Task: estimate the WC result for Si2GeSn (space group R3m) (at 8 GPa).
Answer: theoretical band gap 0.0 eV

Q: What does DFT-HSE06 give for ZnRu2Y2 (space group No. 71) (+2.4% [010]/[100] shear strain)?
A: The theoretical band gap is 0.0 eV.